Simulation summary

According to r2SCAN + one-dimensional multiphonon theory with HSE06 coupling, the Mn_Mg defect in MgO (magnesium monoxide) (net spin 4 μB at charge +1 and 5 μB at charge 0) (remark: from an extrapolated curve; other routes probably dominate; such values missed their lab check badly, and real capture can be far faster) has a direct nonradiative multiphonon electron capture cross section at T = 300 K, initial charge state +1 of 1.6e-21 cm² and a σ_p (direct multiphonon, 300 K, q = 0) of 1.5e-20 cm².

According to r2SCAN+rVV10, aluminum and fluorine co-doped monoclinic Hf₀.₅Zr₀.₅O₂ (P21/c) with cation-site and anion-site dopant fractions of 6.25% and 3.12% respectively (stress-free, one quasi-random Hf15Zr15Al2O62F2 cell) (remark: not checked against measurements) has a smallest pseudocubic lattice constant of 5.106 Å, a median of the three pseudocubic lattice parameters of 5.151 Å and a length of the longest pseudocubic cell edge of 5.312 Å.

According to DFT (r2SCAN), defect complex of an oxygen vacancy and an added fluorine atom near the a-HfO₂/a-SiO₂ heterointerface (model 2) (1.0 Å into the amorphous HfO2 from interface 1) (remark: one site in one model; a lower structure may be missing; not checked against measurements) has a fluorine binding energy (positive when bound, relative to the free atom) for E_F at the top of the valence band of amorphous HfO₂ of 4.32 eV and a binding energy of F relative to a free F atom (positive if bound), Fermi level at midgap of amorphous HfO₂ of 6.54 eV.

At the LAK ΔSCF on r2SCAN geometries level, a Ga atom (neighbours O at 1.85, 1.86, 1.93 and 1.94 Å; H at 1.87 Å; nearest metal Zn at 2.86 Å; 1.87 Å from the defect) at interstitial H (charge -1; as H on metal; nearest metals Ga at 1.9 Å, In at 1.9 Å, Ga at 3.0 Å, Ga at 3.2 Å and Ga at 3.3 Å) in non-crystalline In–Ga–Zn oxide with [In]:[Ga]:[Zn] = 2:3:1 (remark: not checked against measurements; a learned potential made the glass; usually not the lowest form at this charge; without the cell's charged background, about 0.2 eV higher per unit of positive charge) shows a Ga 2p core-level shift (CLS) from the mean Ga binding energy in the pristine film of -0.08 eV.

According to r2SCAN+rVV10, the band of the C-H stretch of CH3 bonded to Si (the lower in wavenumber of 2 such; one mode per cell) at the reacting site after the step SiMe3* → SiMe2* + Me* (earlier: SiMe3(NMe2) dissociates at its bond to NMe2) on uncovered (0001) face of ruthenium (1.0 nm² cell) (remark: such values missed their lab check in r2SCAN+rVV10; the product may have lower forms) has a harmonic vibrational frequency of 2758 cm⁻¹, a ν_anh (Morse estimate) of 2626 cm⁻¹ and a harmonic frequency ω of the deuterated analog (D for H) of 2009 cm⁻¹.

At the hybrid DFT (HSE06) level, an N vacancy near the interface of Si₃N₄ on polar GaN surfaces (6.0 Å into the GaN from interface 2, the N face, (000-1), of GaN against Si3N4, at a site bonded to 4 Ga) (remark: one site in one model; this method missed its lab check) shows an isotropic Ga-69 hyperfine coupling constant of the atom with the largest spin density, charge state +2 of 103.6 MHz.

According to HSE06-D3(BJ) on r2SCAN+rVV10 geometries, one F atom on free-standing graphene bearing a 21.8° tilt boundary built from pentagons and heptagons (remark: r2SCAN+rVV10 missed the one such barrier measured; bonds of the sheet break open; the atom probably desorbs more easily than it passes; partly strain, at r2SCAN+rVV10's lattice constant) has a penetration barrier through the sheet from the landing site of 5.29 eV.

At the r2SCAN+rVV10 level, (La, W) co-doped monoclinic ZrO₂ (P21/c) with 12.5% La and 6.25% W on the cation sites (stress-free, one quasi-random Zr26La4W2O64 cell) (remark: the monoclinic phase is strongly distorted) shows an orientationally averaged static dielectric constant, clamped cell of 29.7, a lowest principal clamped static permittivity ε^S of 19.6, a second-largest principal static permittivity at constant strain of 30.4 and an ε_max^S (static, largest principal value) of 39.0.

According to DFT (r2SCAN), heavily Te-doped GaAlAs₂ (P-4m2) with 1.56% substitution on the As sublattice (3.4×10²⁰ cm⁻³) (ordered alloy, periodic array of neutral dopants, at the undoped r2SCAN lattice, no spin-orbit coupling) (remark: the same calculation in HSE06 missed its lab check) has an optical band gap widening of the undoped host with the same number of electrons in the rigid-band model of 0.312 eV, a rigid-band electron optical effective mass of the undoped host at equal carrier density of 0.277 m0 and an unscreened plasmon energy of the undoped host at matched electron density in the rigid-band approximation (RBA) of 1.31 eV.

At the PBEsol on HSE06 geometries level, the W_Hf-Ca_Hf complex in monoclinic hafnium(IV) oxide (#14) (charge -1, spin 1/2, about C1 symmetry, nucleus: O with 1 W at 1.94 Å and 2 Hf at 2.14 to 2.16 Å, 1.94 Å from the atom with the most spin) shows an a_iso(¹⁷O) of 3.06 MHz, a ¹⁷O anisotropic HFCC A_aniso (A∥ = A_iso + 2A_aniso) of -4.81 MHz, a ¹⁷O NQCC of -2.34 MHz and a spin-up minus spin-down electron count in the atom's Voronoi cell of 0.035 electrons.

At the DFT (r2SCAN) level, an O atom (bonded to 2 In and 1 Ga; 3.12 Å from the defect) at an O vacancy (charge 0; the missing O was bonded to 1 In and 2 Ga; nearest metals Ga at 1.5 Å, In at 1.6 Å, Ga at 2.6 Å, Ga at 3.3 Å and In at 3.4 Å) in non-crystalline In-Ga oxide of metal composition In:Ga = 1:1 (remark: not checked against measurements; a learned potential made the glass; with the core hole its sign may differ) shows an O 1s BE shift (initial state only) vs. mean O BE of the defect-free film of -0.37 eV and an O 1s binding energy shift in the initial-state approximation, relative to the same atom without the defect of -0.05 eV.

At the r2SCAN-D4/SMD//B3LYP-D4 with no outer waters level, the aqueous equilibrium [TaO(OH)₄(H₂O)]⁻ + C₆H₆O₃ ⇌ [TaO(C₆H₅O₃)(OH)₃]⁻ + 2 H₂O (ligand, in any protonation state: maltolate) (remark: not checked against measurements, and ωB97M-V/SMD's mean absolute error on binding constants is 9.3 log units) shows a decimal logarithm of the equilibrium constant K at 25 °C of 8.3.

According to DFT (r2SCAN), an O atom (bonded to 1 Ga and 2 Zn; 3.09 Å from the defect) at an O vacancy holding two H (charge +2; as one H on metal and a hydroxyl; the missing O was bonded to 4 Zn; nearest metals Zn at 1.9 Å, Zn at 2.0 Å, Zn at 2.4 Å, Zn at 2.7 Å and Zn at 3.5 Å) in amorphous Ga-Zn oxide (Ga:Zn = 1:5) (remark: such values missed their lab check; a learned potential made the glass) has a ¹⁷O quadrupolar coupling constant C_Q of 5.34 MHz and an EFG asymmetry parameter η of 0.52.

At the harmonic transition-state theory on r2SCAN+rVV10//rev-vdW-DF2 level, the reaction Ir(hfac)(CO)2* → Ir(hfac)(CO)* + CO* on Ir(111) precovered with 5.6 CO per nm² (1.61 nm² cell, hfac: hexafluoroacetylacetonate) (remark: the same calculation in rev-vdW-DF2 missed its lab check on clean surfaces' barriers; may be too fast, as any rise to the separated fragments isn't counted) shows a log10 k_f(200 °C) in s⁻¹ of 11.0, a log10 k_f(300 °C) in s⁻¹ of 11.3, a log10 k_f(400 °C) in s⁻¹ of 11.5 and a log10 γ (reaction probability per gas-phase collision with the surface, no blocking by the layer, 300 °C) of 0.0.

According to RPBE, a single W adatom at a B step (with a triangular microfacet) of Cu(111) (remark: the same calculation in r2SCAN+rVV10 missed its lab check on metal adatoms; the adatom is metastable, as it's lower once it enters or rearranges the surface; functionals disagree on its spin) has an adsorption energy at the base of the step, with respect to an isolated atom (negative means binding) of -3.644 eV.

According to DD-r2SCAN, the V_O-Ge_Si complex in alpha-quartz silicon(IV) oxide (net spin 1 μB at charge +1 and 0 μB at charge 0, in a metastable form at charge +1) (remark: one charge is never the lowest (negative U); such values missed their lab check) has a relaxation energy in charge state +1, from the equilibrium geometry of charge state 0 of 2.60 eV and a relaxation energy in charge state 0, from the equilibrium geometry of charge state +1 of 3.50 eV.